Computed values

We ran r2SCAN+rVV10 on the reaction [C6H6N]* + Hf(OtBu)4 → OtBu* + [C6H6N]Hf(OtBu)3 (Hf(OtBu)4 = tetrakis(tert-butoxo)hafnium) at a full inhibitor layer of aniline (bound by aniline + OH* → C6H6N* + H2O; 4.2 per nm²), less one molecule per cell, on amorphous HfO2 surface bearing 6.7 OH groups per nm² (slab cell with a surface area of 1.19 nm²) (remark: an unconfirmed saddle; one patch of a glass that a learned potential made) and found that its reacting Hf-N distance at the transition state (shorter of two) is 2.20 Å, its reacting Hf-N distance at the transition state (longer of two) is 2.76 Å, its reacting O-Hf distance at the transition state (shorter of two) is 2.11 Å and its reacting O-Hf distance at the transition state (longer of two) is 2.94 Å.
We ran r2SCAN+rVV10 on the reaction Hf(NMe2)4 → Hf(NMe2)3* + NMe2* (Hf(NMe2)4 = tetrakis(dimethylamido)hafnium) at a full inhibitor layer of trichloro(propyl)silane (bound by Si(nPr)Cl3 → SiC3H7Cl2* + Cl*; 2.0 per nm²) on clean Cu(111) (slab cell with a surface area of 1.48 nm²) (remark: the inhibitors move aside, over an unknown barrier) and found that its reacting Hf-N distance at the transition state is 3.49 Å and its reacting N-Cu distance at the transition state is 1.94 Å.
We ran r2SCAN+rVV10 on the reaction [C6H17N2Si]* + HfI4 → I* + [C6H17N2Si]HfI3* at a full inhibitor layer of bis(dimethylamino)dimethylsilane (bound by SiMe2(NMe2)2 → SiC6H17N2* + ½ H2; 1.9 per nm²) on clean Ru(0001) (slab cell with a surface area of 1.57 nm²) (remark: an unconfirmed saddle) and found that its reacting Hf-N distance at the transition state is 3.41 Å, its reacting Hf-I distance at the transition state is 2.66 Å and its reacting I-Ru distance at the transition state is 4.26 Å.
We ran r2SCAN+rVV10 on the reaction N-H* + HfCl4 → N-HfCl3* + HCl at a full inhibitor layer of methanesulfonic acid (bound by MeSO3H + NH2* → CH3SO3* + NH3; 3.4 per nm²), less one molecule per cell, on amorphous Si3N4 with 4.3 NH2 and 4.3 NH per nm² (1.16 nm² cell) (remark: an unconfirmed saddle; one patch of a glass that a learned potential made; the slab has a lower form) and found that its reacting Hf-N distance at the transition state is 2.21 Å, its reacting N-H distance at the transition state (shorter of two) is 1.49 Å, its reacting N-H distance at the transition state (longer of two) is 4.00 Å, its reacting Hf-Cl distance at the transition state is 3.84 Å and its reacting H-Cl distance at the transition state is 1.50 Å.
We ran r2SCAN+rVV10 on the reaction Hf(NMe2)4 → Hf(NMe2)3* + NMe2* (Hf(NMe2)4 = tetrakis(dimethylamido)hafnium) at a full inhibitor layer of ethanethiol (bound by EtSH → C2H5S* + ½ H2; 6.1 per nm²), less one molecule per cell, on clean W(110) (slab cell with a surface area of 1.48 nm²) (remark: an unconfirmed saddle) and found that its reacting Hf-N distance at the transition state is 2.57 Å and its reacting N-W distance at the transition state is 2.55 Å.